According to HSE06, Cs3TlF4 (R3m, No. 160) (+2% biaxial strain in the (0001) plane, other dimensions held) has a calculated minimum vertical band gap of 5.792 eV, a strain energy per atom of 2.803 meV/atom and an average in-plane stress (tensile positive) of 0.780 GPa. At the r2SCAN level, AgCuF6 (P312, No. 149) shows a formation energy of -1.40 eV/atom. According to HSE06, TaNbC (Cm, No. 8) has a density of states N(E) averaged over approximately E_F ± 0.4 eV of 0.311 states/eV per atom, a G_VRH of 144.1 GPa, a Hill-averaged Young's modulus of 368.5 GPa, a highest Gamma-point phonon wavenumber of the calculated cell of 689.9 1/cm, an energy relative to the composition-weighted average of Nb2C and Ta2C in their P-31m forms of -3.453 meV/atom and a Poisson's ratio (Voigt–Reuss–Hill average) of 0.279. According to HISS, MoPt2Au2 (P-3m1) has a V/N of 16.0 Å³ per atom. At the PBEsol level, CuAl2SbSe2 (I-4m2, No. 119) shows a softest optical mode frequency at q = 0 (negative if unstable) of 51.34 1/cm, a lattice thermal conductivity (κ_xx + κ_yy + κ_zz)/3 at 300 K of 7.539 W/m·K, a lattice thermal conductivity perpendicular to the c axis at 300 K of 8.788 W/m·K and a Tr(κ_L)/3 at 300 K with zero isotopic mass variance of 7.646 W/m·K. According to HSE06, MgBeGe2P4 (I-4, No. 82) (-1% biaxial strain in the (110) plane) (remark: without LO-TO splitting) has an ω_max(Γ) of 545 1/cm. At the HSE06 level, Sc2Pd2CuAu (Amm2, No. 38) shows a formation energy of -0.82 eV/atom. At the HSE12 level, Ta3HfW2 (P4/mmm) (remark: without LO-TO splitting) shows an ω_max(Γ) of 195 1/cm.